Within r²SCAN+rVV10, the reaction triazole → C2H2N3* + H* (by N-H scission, opening one of the surface's Si-O bonds; triazole = 1,2,4-triazole) on amorphous SiO₂ with 4.1 OH/nm² (1.45 nm² supercell) (remark: one patch of a glass that a learned potential made; the slab has a lower form) is found to have a length of the H-O bond created by the reaction, measured in the product of 0.99 Å and a length of the N-Si bond created by the reaction, measured in the product of 1.75 Å.